First-principles data

In4GaPAs4 in I4mm was studied in PBEsol, where its density of states within about 0.2 eV of the Fermi level equals 0.567 states/eV per atom.
Li6CSe in P-6m2 was studied in r2SCAN, where its density of states within about 0.2 eV of the Fermi level equals 0.084 states/eV per atom.
MnCdZn2O4 in P3m1 (on the lattice of MgCdZn2O4) was studied in PBE, where its density of states within about 0.2 eV of the Fermi level equals 0.102 states/eV per atom, its spin polarisation near the Fermi level equals 66.43 % and its largest spin moment on one atom equals 4.277 μB.
YScSn in I4/mmm was studied in LDA, where its density of states within about 0.2 eV of the Fermi level equals 1.316 states/eV per atom.
Within PBE, MnCoPtNi in Pmmm (+1.5% biaxial strain in the (001) plane) is found to have a density of states within about 0.2 eV of the Fermi level of 1.158 states/eV per atom, a mean Fermi velocity of 2.771 10⁵ m/s, a spin polarisation near the Fermi level of -17.73 %, a largest spin moment on one atom of 3.213 μB, an energy relative to the unstrained cell of 2.283 meV/atom and a mean in-plane stress, positive in tension of 2.724 GPa.
Pd5CoSi2Ge in Amm2 (under uniaxial strain of -1% in the [100] direction) was studied in LDA, where its density of states within about 0.2 eV of the Fermi level equals 0.443 states/eV per atom.
VWS3Se in P3m1 was studied in LDA, where its density of states within about 0.2 eV of the Fermi level equals 0.535 states/eV per atom, its largest spin moment on one atom equals 0.000 μB and its spin polarisation near the Fermi level equals -16.82 %.
HfMoSe3Te in P3m1 (+2.25% shear, axes [11-20] and [0001]) was studied in rev-vdW-DF2, where its density of states within about 0.2 eV of the Fermi level equals 0.376 states/eV per atom, its energy relative to the unstrained cell equals 0.336 meV/atom and its shear stress equals 0.222 GPa.
Within PBEsol, In2NP in P3m1 (+1.6% uniaxial strain along [1-100]) is found to have a density of states within about 0.2 eV of the Fermi level of 0.120 states/eV per atom, an energy relative to the unstrained cell of 1.191 meV/atom and a uniaxial stress, positive in tension of 1.287 GPa.
Within PBEsol, Ti3CrN in Pm-3m (at 1.5 GPa) is found to have a density of states within about 0.2 eV of the Fermi level of 1.000 states/eV per atom and a spin polarisation near the Fermi level of 21.78 %.
Within r2SCAN, CaF2-type cobalt disilicide (under biaxial strain of -1% in the (001) plane) is found to have a density of states within about 0.2 eV of the Fermi level of 0.322 states/eV per atom, a mean Fermi velocity of 7.835 10⁵ m/s, an energy relative to the unstrained cell of 1.780 meV/atom and a mean in-plane stress, positive in tension of -2.323 GPa.
SnCdSeTe in R3m was studied in vdW-DF-cx, where its density of states within about 0.2 eV of the Fermi level equals 0.142 states/eV per atom.
Within PW91, MnP-type FeP in Pnma (remark: doubtful) is found to have a density of states within about 0.2 eV of the Fermi level of 0.281 states/eV per atom.
B2 MgAu in Pm-3m was studied in PBE, where its density of states within about 0.2 eV of the Fermi level equals 0.281 states/eV per atom and its mean Fermi velocity equals 13.45 10⁵ m/s.
HfTaNi6 in P-6m2 (under biaxial strain of +1% in the (11-20) plane) was studied in PW91, where its density of states within about 0.2 eV of the Fermi level equals 0.463 states/eV per atom.
Within r2SCAN, CoAl (cobalt monoaluminide) in Pmm2 (Pm before optimization) is found to have a density of states within about 0.2 eV of the Fermi level of 0.499 states/eV per atom, a spin polarisation near the Fermi level of -34.60 % and a largest spin moment on one atom of 1.682 μB.
HfVO4 in Cmmm was studied in PBEsol, where its density of states within about 0.2 eV of the Fermi level equals 0.583 states/eV per atom, its spin polarisation near the Fermi level equals 99.99 % and its largest spin moment on one atom equals 1.017 μB.
Within r2SCAN, Y2Pd2Pb in P4/mbm (+1% [001] uniaxial strain, lateral dimensions fixed) (remark: doubtful) is found to have a density of states within about 0.2 eV of the Fermi level of 0.497 states/eV per atom.
Within PBEsol, Fe3CoPdNi in Amm2 (under uniaxial strain of -0.75% in the [001] direction) is found to have a density of states within about 0.2 eV of the Fermi level of 0.861 states/eV per atom, a spin polarisation near the Fermi level of -51.65 %, a largest spin moment on one atom of 2.768 μB, an energy relative to the unstrained cell of 0.222 meV/atom and a uniaxial stress, positive in tension of -0.854 GPa.
Within LDA, HfNbCN in R3m (under uniaxial strain of +1.5% in the [1-100] direction) is found to have a density of states within about 0.2 eV of the Fermi level of 0.324 states/eV per atom, a mean Fermi velocity of 6.878 10⁵ m/s, an energy relative to the unstrained cell of 3.427 meV/atom and a uniaxial stress, positive in tension of 6.789 GPa.
Within r2SCAN, VMoN2 in P-3m1 (under uniaxial strain of +1% in the [0001] direction) is found to have a density of states within about 0.2 eV of the Fermi level of 0.483 states/eV per atom, a mean Fermi velocity of 4.920 10⁵ m/s, an energy relative to the unstrained cell of 2.062 meV/atom and a uniaxial stress, positive in tension of 7.226 GPa.
Within AM05, TiN (titanium(III) nitride) (under biaxial strain of +0.75% in the (001) plane) is found to have a density of states within about 0.2 eV of the Fermi level of 0.408 states/eV per atom, a mean Fermi velocity of 7.277 10⁵ m/s, an energy relative to the unstrained cell of 2.269 meV/atom and a mean in-plane stress, positive in tension of 5.142 GPa.
Within LDA, Ni2AlAs in Pmc21 (-3% biaxial strain in the (010) plane) is found to have a density of states within about 0.2 eV of the Fermi level of 0.387 states/eV per atom.
Within PBEsol, Ag3Cu3Sn2 in Pm (under biaxial strain of +3% in the (001) plane, other dimensions fixed) is found to have a density of states within about 0.2 eV of the Fermi level of 0.297 states/eV per atom, an energy relative to the unstrained cell of 19.00 meV/atom and a mean in-plane stress, positive in tension of 5.997 GPa.